Simulation summary

| compound | space group | theory | result |
|---|---|---|---|
| WCr₂PtN | P4/mmm, no. 123 | HSE06 | calculated band gap 0.00 eV |
| Cr₆AlP | Pm3̄, no. 200 | r²SCAN | B0 251 GPa |